Crystal & Space group & System & Functional & Computed least direct gap [eV] \\
\hline
O7 Sn2 Ta2 & No. 227 & at the r2SCAN geometry & CAM-B3LYP & 5.30 \\